## a 6-atom Re cluster on monolayer MoS2, lowest form found, unreacted with the surface
GGA-PBEsol results
remark: the same calculation in r2SCAN+rVV10 missed its lab check; the intact adatom is only metastable; the program warned about an electronic state
E_detach (one atom to an isolated adatom): 4.16 eV

## diamond cubic Si [Fd-3m], As on Si's site next to Pt on Si's site, net spin 1 μB at charge 0 and 2 μB at charge -1
HISS results
remark: the spin is unsure; such values missed their lab check
spectral width of the emission at T = 0 K (h⁺ capture, initial q = -1): 0.13 eV

## aqueous [WCl(OH)3(H2O)2], octahedral, triplet
ωB97M-V/SMD//B3LYP-D4 with 12 explicit outer waters results
intrinsic atomic orbital charge summed over the explicit outer waters: 0.13 e

## GaN(10-10), with one NH2 on each top Ga and one H on each top N, after adsorbing 8.1 HF per nm², 0.99 nm² cell
r²SCAN+rVV10 results
mean Bader charge of lifted surface N bonded to 1 H from the added atoms, before modification: -1.31 e
Bader charge after modification (mean), lifted surface N bonded to 1 added H: -1.13 e